Computed values

MoIr<sub>6</sub>Rh (space group P-6m2, No. 187)
functional: MS-B86bl
density of states N(E) averaged over approximately E<sub>F</sub> ± 0.4 eV: 0.973 states/eV per atom

V<sub>2</sub>ReMoS<sub>8</sub> (space group Pmm2, No. 25)
functional: rVV10
density of states N(E) averaged over approximately E<sub>F</sub> ± 0.4 eV: 0.326 states/eV per atom

La2BiO2 (space group I4/mmm), Y substituting for Bi, 1 in 5
functional: AM05
density of states N(E) averaged over approximately E<sub>F</sub> ± 0.4 eV: 0.228 states/eV per atom

SrCuPtGe<sub>2</sub> (space group I-4m2, No. 119), Si on the Ge site, 1 in 10
functional: PBEsol
density of states N(E) averaged over approximately E<sub>F</sub> ± 0.4 eV: 0.457 states/eV per atom

Hf<sub>3</sub>Rh<sub>4</sub>In (space group R-3m, No. 166), neutral Hf-on-Rh antisite defect (8-fold site), 32-atom cell
functional: AM05
density of states N(E) averaged over approximately E<sub>F</sub> ± 0.4 eV: 0.739 states/eV per atom

LaPd (space group P2<sub>1</sub>/m, No. 11)
functional: PBEsol
density of states N(E) averaged over approximately E<sub>F</sub> ± 0.4 eV: 0.767 states/eV per atom
G<sub>VRH</sub>: 20.58 GPa
modulus of elasticity (Hill average): 56.57 GPa
Poisson's ratio (Voigt–Reuss–Hill average): 0.374
polycrystalline longitudinal sound velocity: 3.513 km s⁻¹
polycrystalline shear wave velocity: 1.575 km s⁻¹

W<sub>3</sub>Rh<sub>5</sub> (space group Amm2, No. 38)
functional: PBEsol
density of states N(E) averaged over approximately E<sub>F</sub> ± 0.4 eV: 0.747 states/eV per atom

Ni<sub>2</sub>HfGe<sub>2</sub> (space group P4/nmm, No. 129), neutral vacant Ni site (5-fold site), 40-atom cell
functional: LDA
density of states N(E) averaged over approximately E<sub>F</sub> ± 0.4 eV: 0.513 states/eV per atom

La<sub>4</sub>Si<sub>2</sub>Sb (space group I-42d, No. 122), Ga on the Si site, 1 in 8
functional: PBEsol
density of states N(E) averaged over approximately E<sub>F</sub> ± 0.4 eV: 0.726 states/eV per atom

Mg<sub>2</sub>Ga<sub>5</sub> (space group I4/mmm, No. 139)
functional: HSE06
density of states N(E) averaged over approximately E<sub>F</sub> ± 0.4 eV: 0.209 states/eV per atom

Sc<sub>3</sub>Ni<sub>8</sub>In (space group R3m, No. 160)
functional: HSE06
density of states N(E) averaged over approximately E<sub>F</sub> ± 0.4 eV: 0.541 states/eV per atom

Ta4FeP (space group P4/mcc)
functional: AM05
density of states N(E) averaged over approximately E<sub>F</sub> ± 0.4 eV: 0.838 states/eV per atom